Relaxed structures from a DFT study of an As dangling bond (backed by two Ga and one In) near the interface of Al2O3 on In0.5Ga0.5As(110)

They can include metastable forms and reference structures, such as a clean host or a free molecule. Learned potentials proposed many of the starting structures, and made any amorphous part.

A reaction's end (Al60As54FGa30H5In24O90), relaxed in r2SCAN:
264
Lattice="11.849 0 0 0 12.4576 0 0.4713 -0.3127 30.4117" pbc="T T T"
As 1.875 4.193 0.007
As 1.68 8.23 0.142
As 7.398 8.364 0.208
As 1.723 0.003 0.259
As 7.848 4.173 0.414
Ga 3.246 6.271 0.433
As 7.615 12.36 0.563
Ga 9.067 1.877 0.655
Ga 8.896 6.515 0.654
Ga 2.792 10.299 0.743
Ga 2.899 2.123 0.795
Ga 8.906 10.213 0.783
In 0.449 4.334 2.188
H 8.666 0.14 2.374
As 10.798 2.225 2.398
In 6.143 4.163 2.431
In 0.307 8.254 2.382
As 10.482 6.232 2.519
In 6.081 8.225 2.457
In 0.259 12.374 2.454
As 4.533 2.086 2.624
As 4.482 6.169 2.586
As 4.417 10.258 2.577
In 5.933 12.355 2.576
As 10.504 10.266 2.655
F 9.137 0.285 3.239
Ga 9.51 2.478 4.469
As 1.746 4.117 4.527
As 7.697 4.092 4.57
Ga 9.091 6.156 4.607
As 7.655 8.148 4.585
As 1.757 8.188 4.586
As 1.785 12.384 4.6
Ga 3.108 2.039 4.663
Ga 3.169 6.142 4.656
Ga 9.042 10.172 4.692
Ga 3.086 10.272 4.663
As 7.23 11.898 4.862
H 7.972 0.739 5.133
In 0.185 4.086 6.648
As 10.422 1.984 6.684
In 6.116 4.007 6.709
As 4.498 6.079 6.727
As 10.399 6.133 6.708
In 0.15 8.207 6.658
In 6.082 8.162 6.699
As 10.404 10.29 6.733
In 0.173 12.355 6.653
As 4.437 1.988 6.763
As 4.342 10.136 6.783
In 5.811 12.239 6.99
As 7.646 -0.091 8.849
Ga 3.06 1.989 8.83
Ga 8.997 1.996 8.779
As 1.7 4.054 8.789
As 7.665 4.068 8.81
Ga 3.094 6.109 8.774
Ga 9.04 6.142 8.796
As 1.668 8.145 8.793
As 7.671 8.21 8.782
Ga 3.001 10.216 8.821
Ga 9.024 10.293 8.787
As 1.71 12.35 8.781
As 4.463 6.121 10.82
As 4.471 10.279 10.798
In 6.038 -0.074 10.936
In 11.968 -0.09 10.867
As 4.43 1.983 10.905
As 10.352 1.977 10.871
In 6.05 4.043 10.896
In 11.963 4.043 10.891
As 10.356 6.114 10.903
In 6.053 8.195 10.853
In 11.945 8.193 10.885
As 10.359 10.289 10.853
As 1.755 -0.12 12.925
Ga 3.106 6.135 12.873
As 1.753 8.22 12.911
Ga 3.155 10.287 12.868
Ga 8.906 10.318 12.856
As 7.581 -0.05 13.036
Ga 3.105 1.974 13.018
Ga 8.973 1.993 12.969
As 1.752 4.057 12.951
As 7.593 4.066 13.018
Ga 8.973 6.129 12.968
As 7.605 8.196 12.96
In 11.848 -0.135 14.866
In 11.924 8.29 14.934
As 10.259 10.267 14.857
As 4.554 10.363 14.889
As 10.444 2.021 14.979
In 12.031 4.076 15.046
As 4.371 6.138 14.983
As 10.411 6.14 14.998
In 5.991 8.192 15.049
In 5.998 4.06 15.142
As 4.441 1.977 15.157
In 6.211 -0.032 15.324
Ga 2.603 6.449 16.689
Ga 2.983 10.29 16.741
As 1.599 -0.093 16.925
Ga 8.907 10.258 16.918
Ga 2.789 2.03 17.018
As 7.916 3.818 16.996
Ga 9.004 6.014 17.02
As 1.345 8.463 17.144
As 7.561 8.055 17.174
Ga 9.596 1.748 17.322
As 1.493 4.257 17.323
As 7.8 -0.032 17.441
H 3.934 10.382 18
H 7.151 3.963 18.298
O 3.578 6.647 18.325
O 10.319 9.99 18.276
O 10.806 2.825 18.454
O 3.39 1.452 18.894
O 9.963 5.546 18.857
O 10.46 0.494 19.014
O 4.969 4.07 19.134
Al 11.332 4.442 19.094
Al 10.969 11.348 19.192
Al 2.092 0.145 19.29
Al 3.782 5.292 19.403
Al 3.852 7.855 19.576
Al 7.027 8.443 19.619
O 5.154 9.034 19.586
Al 9.727 9.105 19.716
O 8.034 9.874 19.676
O 0.776 11.186 19.725
O 8.752 7.663 19.877
Al 11.157 1.827 19.963
Al 4.009 2.687 19.99
O 6.251 11.568 20.069
O 2.764 4.09 20.233
O 1.094 1.368 20.27
Al 8.989 6.029 20.256
O 2.284 8.371 20.344
Al 4.841 10.617 20.345
O 3.185 11.285 20.251
O 5.92 2.3 20.412
Al 6.231 4.017 20.393
O 0.696 5.705 20.41
O 7.335 5.389 20.534
O 4.511 6.506 20.523
Al 1.869 10.112 20.533
O 10.934 3.61 20.74
O 11.274 8.549 20.652
O 10.054 10.752 20.75
Al 6.299 0.677 20.764
Al 8.082 11.201 20.756
Al 0.772 7.399 20.895
O 8.032 0.529 21.103
O 6.686 7.948 21.393
Al 1.647 4.618 21.498
Al 5.925 6.323 21.61
O 10.651 1.19 21.681
O 3.532 2.145 21.672
Al 1.84 1.789 21.802
O 5.432 4.504 21.916
O 9.815 5.934 21.875
Al 11.159 9.957 21.964
O 5.23 0.414 22.084
O 1.166 9.968 22.145
O 4.962 10.191 22.116
Al 8.994 1.411 22.232
Al 10.205 4.202 22.249
O 7.74 10.485 22.387
O 1.123 3.206 22.529
O 8.733 3.148 22.601
Al 6.439 9.254 22.55
O 2.607 5.45 22.717
O 0.553 7.087 22.708
O 1.394 0.499 22.957
Al 4.803 1.977 22.997
Al 10.612 7.154 23.008
Al 11.447 0.425 23.062
O 5.181 6.601 23.176
O 10.396 8.883 23.163
Al 4.306 5.036 23.341
O 11.012 11.243 23.291
Al 4.744 11.614 23.257
O 8.92 0.439 23.712
O 11.118 4.396 23.733
Al 1.942 9.666 23.707
O 2.877 8.189 23.822
O 6.443 1.981 23.881
Al 1.946 6.628 23.92
Al 7.945 11.381 23.94
O 4.254 3.421 24.043
Al 7.586 3.32 24.104
O 3.173 10.908 24.124
O 4.069 0.744 24.158
O 6.116 8.747 24.186
O 6.253 11.707 24.2
Al 0.45 2.997 24.319
O 11.157 1.565 24.368
Al 4.511 7.659 24.409
Al 2.328 0.557 24.484
O 6.912 4.774 24.644
O 10.113 6.728 24.633
Al 10.697 10.032 24.589
O 3.579 6.035 24.909
O 0.675 9.672 24.902
O 8.84 10.262 24.948
O 2.042 2.232 24.961
Al 9.473 1.28 25.243
Al 6.034 0.702 25.27
O 8.806 2.933 25.343
Al 11.221 5.347 25.277
O 0.891 6.414 25.398
Al 3.673 2.789 25.576
O 12.083 3.853 25.875
Al 6.535 8.525 25.905
O 2.02 -0.206 26.035
O 7.732 0.492 25.978
Al 3.287 11.017 25.967
O 7.509 7.029 26.073
O 4.803 8.181 26.134
Al 9.26 7.051 26.169
O 5.026 1.828 26.322
Al 6.839 5.327 26.281
O 4.894 11.426 26.291
O 10.756 10.319 26.356
Al 3.764 5.616 26.639
O 2.978 3.993 26.733
O 10.179 5.661 26.77
O 2.493 9.701 26.823
Al 0.631 9.952 26.766
Al 8.965 10.112 26.778
O 10.09 1.457 26.877
O 7.117 9.835 26.929
Al 8.978 3.069 27.149
O 5.357 5.437 27.069
Al 1.163 6.838 27.152
Al 1.314 3.687 27.282
O 9.43 8.389 27.3
O 2.885 6.964 27.436
O 7.726 4.333 27.478
Al 3.718 8.571 27.529
O 12.124 8.292 27.596
Al 5.724 10.743 27.688
Al 1.738 0.334 27.815
Al 7.898 0.347 27.771
O 0.929 1.992 27.833
O 9.083 11.488 27.941
O 0.721 5.294 27.961
O 0.484 11.465 27.953
Al 4.954 1.249 28.065
O 6.231 -0.093 28.243
O 3.376 0.617 28.195
Al 11.072 1.876 28.25
O 8.024 2.015 28.261
O 10.392 3.526 28.331
Al 10.836 5.23 28.36
O 4.711 9.594 28.502
Al 10.639 8.289 28.647
Al 10.712 11.496 28.778
Al 6.948 3.345 28.856
O 5.42 2.596 29.036
O 10.499 6.63 29.361
O 10.702 0.715 29.5
O 10.575 9.85 29.51
H 4.852 6.067 29.767

A reaction's end (Al60As54FGa30H5In24O90), relaxed in r2SCAN:
264
Lattice="11.849 0 0 0 12.4576 0 0.4713 -0.3127 30.4117" pbc="T T T"
As 1.639 4.139 0.124
As 1.589 8.241 0.156
As 7.335 8.257 0.151
As 1.608 -0.002 0.307
As 7.787 4.207 0.411
Ga 3.066 6.213 0.462
Ga 9.084 1.961 0.587
Ga 8.884 6.47 0.643
Ga 8.934 9.998 0.694
Ga 2.688 10.307 0.8
As 7.743 12.261 0.812
Ga 2.736 2.111 0.878
H 7.232 2.021 2.134
In 0.211 4.155 2.339
F 8.754 12.357 2.319
In 0.261 8.211 2.423
In 6.062 4.258 2.501
In 6.049 8.236 2.453
In 0.137 12.361 2.495
As 4.428 2.145 2.627
As 10.492 2.062 2.626
As 4.373 6.228 2.576
As 10.412 6.208 2.55
As 4.345 10.243 2.602
As 10.438 10.22 2.639
In 5.777 12.375 2.723
H 7.637 2.04 2.763
As 1.669 4.135 4.573
As 7.646 4.126 4.62
Ga 9.017 6.198 4.636
As 1.702 8.227 4.625
As 7.614 8.251 4.581
As 1.708 12.408 4.621
Ga 9.013 2.022 4.693
Ga 3.036 2.068 4.694
Ga 3.092 6.174 4.672
Ga 3.035 10.31 4.703
Ga 8.978 10.324 4.666
As 7.562 12.397 4.717
In 0.112 -0.05 6.701
In 6.05 4.103 6.715
In 11.951 4.114 6.677
As 4.44 6.168 6.731
As 10.347 6.18 6.723
In 6.039 8.243 6.688
In 11.938 8.254 6.689
As 4.433 10.317 6.73
As 10.352 10.337 6.718
In 5.995 -0.04 6.806
As 4.414 2.048 6.76
As 10.366 2.027 6.754
As 1.7 -0.049 8.788
As 7.628 -0.043 8.85
Ga 3.045 2.044 8.829
Ga 8.997 2.027 8.829
As 1.676 4.11 8.785
As 7.633 4.096 8.813
Ga 3.053 6.178 8.777
Ga 8.996 6.175 8.809
As 1.685 8.252 8.77
As 7.64 8.252 8.773
Ga 3.055 10.323 8.776
Ga 8.993 10.339 8.783
As 4.442 6.166 10.816
As 4.463 10.322 10.796
As 10.343 10.334 10.844
In 6.017 -0.032 10.924
In 11.958 -0.049 10.874
As 4.415 2.029 10.906
As 10.35 2.026 10.907
In 6.034 4.09 10.898
In 11.959 4.092 10.896
As 10.358 6.17 10.891
In 6.039 8.235 10.851
In 11.953 8.257 10.866
As 1.748 -0.089 12.93
Ga 3.098 6.17 12.871
As 1.744 8.254 12.91
Ga 3.146 10.318 12.864
Ga 8.899 10.352 12.852
As 7.572 -0.015 13.024
Ga 3.099 2.004 13.018
Ga 8.965 2.028 12.979
As 1.751 4.09 12.955
As 7.59 4.107 13.017
Ga 8.98 6.167 12.961
As 7.601 8.228 12.954
In 11.844 -0.118 14.868
In 11.931 8.318 14.944
As 10.255 10.287 14.857
As 4.559 10.385 14.88
As 10.446 2.042 14.977
In 12.033 4.095 15.045
As 4.368 6.16 14.981
As 10.421 6.164 14.994
In 5.992 8.211 15.044
In 5.992 4.082 15.133
As 4.442 1.994 15.156
In 6.219 -0.013 15.32
Ga 2.606 6.454 16.691
Ga 3.003 10.305 16.741
As 1.598 -0.093 16.928
Ga 8.916 10.265 16.925
Ga 2.795 2.025 17.018
As 7.915 3.833 16.987
Ga 9.014 6.022 17.008
As 7.57 8.06 17.166
As 1.365 8.477 17.153
Ga 9.582 1.773 17.298
As 1.498 4.255 17.325
As 7.806 -0.02 17.446
H 3.964 10.417 17.994
H 7.167 3.973 18.298
O 3.588 6.629 18.325
O 10.334 9.976 18.279
O 10.808 2.802 18.449
O 3.406 1.435 18.896
O 9.978 5.529 18.853
O 10.469 0.468 19.037
O 4.985 4.05 19.132
Al 11.341 4.418 19.081
Al 10.99 11.329 19.196
Al 2.109 0.127 19.287
Al 3.794 5.269 19.397
Al 3.869 7.832 19.577
Al 7.045 8.426 19.61
O 5.169 9.011 19.574
Al 9.747 9.087 19.717
O 8.054 9.856 19.678
O 0.796 11.165 19.733
O 8.77 7.645 19.873
Al 11.172 1.805 19.957
Al 4.03 2.666 19.989
O 6.272 11.545 20.065
O 2.782 4.065 20.232
O 1.113 1.347 20.272
Al 9.007 6.011 20.251
Al 4.859 10.596 20.326
O 3.204 11.27 20.254
O 5.942 2.28 20.408
Al 6.25 3.998 20.387
O 0.721 5.69 20.414
O 2.305 8.354 20.351
O 7.353 5.371 20.534
O 4.527 6.482 20.521
Al 1.892 10.095 20.539
O 10.954 3.59 20.734
O 11.293 8.527 20.662
Al 6.32 0.656 20.753
O 10.075 10.728 20.758
Al 8.107 11.18 20.759
Al 0.795 7.381 20.895
O 8.052 0.507 21.103
O 6.702 7.929 21.385
Al 1.666 4.598 21.494
Al 5.945 6.302 21.603
O 10.677 1.175 21.687
O 3.557 2.128 21.677
Al 1.867 1.768 21.798
O 5.452 4.479 21.914
O 9.834 5.915 21.871
Al 11.182 9.937 21.97
O 5.25 0.394 22.077
O 4.979 10.164 22.1
Al 9.018 1.387 22.226
Al 10.221 4.181 22.241
O 1.193 9.952 22.156
O 7.765 10.464 22.39
O 1.147 3.183 22.527
Al 6.46 9.236 22.541
O 8.752 3.122 22.601
O 2.63 5.423 22.718
O 0.576 7.068 22.709
O 1.428 0.48 22.964
Al 4.832 1.955 22.997
Al 10.635 7.137 23
Al 11.48 0.404 23.056
O 5.204 6.577 23.172
O 10.423 8.865 23.176
Al 4.763 11.585 23.232
Al 4.331 5.01 23.338
O 11.038 11.226 23.296
O 8.941 0.418 23.709
O 11.138 4.368 23.725
Al 1.972 9.65 23.717
O 2.898 8.167 23.825
O 6.457 1.945 23.891
Al 1.969 6.605 23.913
Al 7.959 11.364 23.945
Al 7.601 3.281 24.103
O 4.284 3.4 24.051
O 3.219 10.877 24.14
O 4.102 0.717 24.165
O 6.142 8.723 24.176
O 6.26 11.661 24.188
Al 0.477 2.978 24.306
O 11.191 1.54 24.368
Al 4.535 7.636 24.402
Al 2.357 0.549 24.493
O 6.936 4.743 24.636
O 10.135 6.698 24.623
Al 10.719 10.022 24.596
O 3.606 6.013 24.911
O 0.7 9.666 24.909
O 2.072 2.223 24.962
O 8.865 10.253 24.956
Al 9.513 1.261 25.22
Al 5.998 0.637 25.279
O 8.83 2.901 25.34
Al 11.241 5.32 25.266
O 0.915 6.381 25.388
Al 3.703 2.777 25.586
O 12.099 3.825 25.867
Al 6.563 8.503 25.894
O 2.073 -0.211 26.049
O 7.72 0.448 25.96
Al 3.346 11.018 25.979
O 7.532 7.005 26.061
O 4.831 8.167 26.124
Al 9.283 7.02 26.155
O 5.027 1.792 26.346
Al 6.861 5.304 26.267
O 4.953 11.474 26.316
O 10.779 10.318 26.37
Al 3.792 5.599 26.643
O 3.002 3.977 26.744
O 10.204 5.634 26.763
O 2.536 9.698 26.818
Al 0.665 9.938 26.762
Al 8.991 10.09 26.786
O 10.089 1.392 26.872
O 7.145 9.81 26.925
Al 8.995 3.042 27.143
O 5.387 5.42 27.07
Al 1.194 6.808 27.134
Al 1.333 3.66 27.267
O 9.461 8.361 27.28
O 2.911 6.952 27.432
O 7.747 4.305 27.458
Al 3.749 8.555 27.517
O 12.16 8.267 27.565
Al 7.94 0.339 27.72
Al 5.774 10.728 27.701
Al 1.78 0.3 27.837
O 0.965 1.957 27.809
O 0.749 5.267 27.947
O 0.518 11.436 27.956
O 9.081 11.454 27.991
Al 4.978 1.206 28.096
Al 11.106 1.837 28.219
O 6.311 -0.134 28.325
O 3.419 0.528 28.256
O 8.047 1.992 28.268
O 10.419 3.486 28.303
Al 10.863 5.194 28.353
O 4.748 9.576 28.48
Al 10.683 8.238 28.611
Al 6.954 3.337 28.834
Al 10.743 11.464 28.781
O 5.439 2.577 29.024
O 10.517 6.596 29.347
O 10.723 0.694 29.479
O 10.6 9.793 29.477
H 4.63 5.909 29.746

A reaction's end (Al60As54FGa30H5In24O90), relaxed in r2SCAN:
264
Lattice="11.849 0 0 0 12.4576 0 0.4713 -0.3127 30.4117" pbc="T T T"
As 1.737 3.941 0.129
As 1.652 8.115 0.179
As 7.354 8.242 0.191
As 1.57 12.288 0.321
As 7.798 4.143 0.469
Ga 3.092 6.064 0.509
Ga 9.053 1.877 0.675
Ga 8.909 6.463 0.692
Ga 8.923 10.021 0.743
Ga 2.888 1.832 0.832
Ga 2.724 10.199 0.826
As 7.698 12.262 0.81
H 8.519 12.276 2.085
In 0.279 4.043 2.323
In 0.281 8.158 2.432
In 6.076 4.087 2.549
In 6.055 8.165 2.483
In 0.152 12.29 2.513
As 10.486 1.986 2.639
As 4.433 6.111 2.598
As 10.469 6.12 2.554
As 4.402 10.203 2.615
As 4.418 2.044 2.737
As 10.437 10.176 2.656
In 5.833 12.353 2.733
As 7.669 4.044 4.632
As 1.686 4.069 4.588
Ga 9.05 6.12 4.634
As 1.736 8.173 4.625
As 7.638 8.17 4.594
As 1.718 12.348 4.643
Ga 9.007 1.956 4.669
Ga 3.115 6.106 4.674
Ga 8.997 10.242 4.677
Ga 3.067 10.261 4.7
As 7.616 12.332 4.685
Ga 3.05 2.004 4.77
As 10.368 1.964 6.738
In 6.065 4.045 6.73
In 0.107 4.05 6.684
As 4.455 6.109 6.739
As 10.365 6.123 6.731
In 0.115 8.194 6.686
In 6.058 8.181 6.699
As 4.466 10.269 6.728
As 10.369 10.275 6.726
In 0.121 12.351 6.716
As 4.445 1.979 6.805
In 6.049 12.361 6.791
Ga 9.016 1.98 8.826
As 7.651 4.05 8.823
As 1.691 4.056 8.789
Ga 3.066 6.127 8.785
Ga 9.012 6.13 8.818
As 1.706 8.207 8.771
As 7.653 8.204 8.785
Ga 3.079 10.28 8.775
Ga 9.009 10.287 8.791
As 1.714 12.36 8.799
As 7.65 -0.092 8.855
Ga 3.065 1.991 8.86
As 4.453 6.125 10.825
As 4.475 10.285 10.803
In 6.032 -0.07 10.926
In 11.971 -0.087 10.884
As 4.431 1.991 10.932
As 10.363 1.989 10.912
In 6.049 4.053 10.908
In 11.975 4.053 10.902
As 10.375 6.133 10.899
In 6.049 8.196 10.861
In 11.972 8.22 10.868
As 10.358 10.294 10.851
As 1.758 -0.115 12.942
Ga 3.109 6.141 12.882
As 1.756 8.225 12.916
Ga 3.155 10.292 12.87
Ga 8.91 10.325 12.856
As 7.585 -0.041 13.027
Ga 3.109 1.978 13.038
Ga 8.978 2.003 12.988
As 1.759 4.063 12.967
As 7.603 4.081 13.027
Ga 8.992 6.142 12.968
As 7.611 8.202 12.963
In 11.851 -0.131 14.878
In 11.938 8.3 14.945
As 10.265 10.27 14.859
As 4.566 10.37 14.886
As 10.451 2.027 14.995
As 4.378 6.144 14.991
As 10.425 6.149 15.006
In 6.005 4.068 15.147
In 12.039 4.082 15.057
In 5.999 8.197 15.051
As 4.452 1.982 15.172
In 6.225 -0.028 15.32
Ga 2.615 6.457 16.698
Ga 3.008 10.307 16.747
As 1.607 -0.087 16.936
Ga 8.918 10.261 16.919
Ga 2.802 2.035 17.032
As 7.921 3.823 17.006
Ga 9.014 6.016 17.02
As 7.573 8.057 17.175
As 1.369 8.479 17.155
Ga 9.596 1.757 17.325
As 1.503 4.263 17.336
As 7.808 -0.032 17.445
H 3.968 10.422 18
H 7.164 3.97 18.313
O 3.588 6.642 18.337
O 10.329 9.991 18.283
O 10.812 2.825 18.463
O 3.402 1.452 18.915
O 9.974 5.544 18.865
O 10.467 0.494 19.034
Al 11.343 4.44 19.095
O 4.975 4.068 19.152
Al 10.98 11.349 19.195
Al 2.104 0.147 19.297
Al 3.782 5.285 19.415
Al 3.864 7.848 19.587
Al 7.038 8.438 19.616
O 5.164 9.027 19.58
Al 9.737 9.107 19.722
O 8.04 9.872 19.685
O 0.784 11.187 19.739
O 8.764 7.663 19.883
Al 11.172 1.829 19.968
Al 4.022 2.684 20.011
O 6.257 11.574 20.073
O 1.107 1.37 20.28
O 2.77 4.081 20.251
Al 8.996 6.028 20.259
Al 4.849 10.615 20.326
O 3.195 11.288 20.254
O 5.927 2.297 20.424
Al 6.24 4.014 20.406
O 0.717 5.712 20.422
O 2.299 8.374 20.354
O 7.343 5.388 20.547
O 4.513 6.499 20.54
Al 1.882 10.114 20.538
O 10.958 3.615 20.749
O 11.286 8.55 20.662
Al 6.301 0.676 20.78
O 10.063 10.755 20.755
Al 8.092 11.206 20.754
Al 0.789 7.404 20.899
O 8.039 0.534 21.101
O 6.693 7.945 21.391
Al 1.656 4.621 21.513
Al 5.934 6.319 21.619
O 10.67 1.203 21.695
O 3.545 2.153 21.703
Al 1.853 1.796 21.808
O 5.443 4.492 21.936
O 9.827 5.936 21.876
Al 11.175 9.967 21.965
O 5.231 0.415 22.103
O 4.972 10.19 22.098
Al 9.006 1.415 22.221
O 1.183 9.973 22.154
Al 10.216 4.206 22.251
O 7.75 10.5 22.39
Al 6.453 9.264 22.532
O 8.738 3.149 22.593
O 1.137 3.206 22.551
O 2.623 5.439 22.737
O 0.57 7.09 22.715
O 1.405 0.515 22.973
Al 4.814 1.976 23.031
Al 10.627 7.167 22.994
Al 11.455 0.434 23.079
O 5.199 6.593 23.189
O 10.406 8.893 23.161
O 11.033 11.249 23.297
Al 4.754 11.598 23.252
Al 4.323 5.024 23.365
O 8.94 0.442 23.698
O 11.127 4.396 23.74
Al 1.959 9.665 23.713
O 2.893 8.187 23.819
O 6.444 1.969 23.905
Al 1.965 6.63 23.924
Al 7.946 11.396 23.949
Al 7.581 3.311 24.087
O 4.272 3.417 24.097
O 3.216 10.881 24.131
O 4.08 0.74 24.199
O 6.122 8.761 24.166
O 6.248 11.689 24.211
Al 0.466 3.005 24.332
O 11.173 1.563 24.404
Al 4.527 7.669 24.401
Al 2.331 0.589 24.493
O 6.933 4.782 24.616
O 10.138 6.741 24.623
Al 10.706 10.038 24.586
O 3.598 6.042 24.922
O 0.686 9.662 24.905
O 2.062 2.246 25.013
O 8.849 10.272 24.95
Al 9.469 1.278 25.232
Al 5.985 0.654 25.327
O 8.815 2.938 25.321
Al 11.25 5.37 25.268
O 0.92 6.423 25.407
Al 3.723 2.765 25.647
O 7.749 0.468 25.937
O 12.098 3.874 25.878
Al 6.555 8.566 25.878
O 1.976 -0.245 25.991
O 7.542 7.076 26.024
Al 3.31 11.037 25.965
O 4.825 8.211 26.121
Al 6.867 5.392 26.223
Al 9.293 7.077 26.156
O 4.914 11.479 26.316
O 5.062 1.802 26.411
O 10.766 10.34 26.353
Al 3.795 5.631 26.645
O 3.016 4.001 26.784
O 10.236 5.706 26.767
O 2.514 9.726 26.834
Al 0.644 9.966 26.758
Al 8.982 10.134 26.786
O 10.01 1.449 26.914
O 7.137 9.858 26.923
Al 8.989 3.108 27.105
O 5.404 5.489 27.054
Al 1.193 6.841 27.162
Al 1.33 3.687 27.279
O 9.448 8.405 27.301
O 7.829 4.465 27.427
O 2.916 6.983 27.443
Al 3.747 8.594 27.519
O 12.148 8.3 27.593
Al 1.689 0.357 27.732
Al 7.946 0.409 27.705
Al 5.765 10.77 27.697
O 0.875 1.995 27.791
O 0.755 5.29 27.978
O 0.462 11.489 27.954
O 9.079 11.506 27.982
O 3.3 0.711 28.093
O 7.913 2.104 28.192
O 6.31 -0.073 28.259
Al 4.931 1.223 28.263
Al 11.042 1.892 28.263
O 10.371 3.544 28.315
Al 10.863 5.24 28.357
O 4.747 9.613 28.487
Al 10.663 8.273 28.634
O 5.385 3.024 28.71
Al 7.062 3.562 28.796
Al 10.712 11.5 28.817
H 4.713 3.531 29.193
O 10.511 6.625 29.368
O 10.662 0.738 29.518
O 10.575 9.828 29.508
H 4.668 5.712 29.781
F 4.893 1.041 30.086
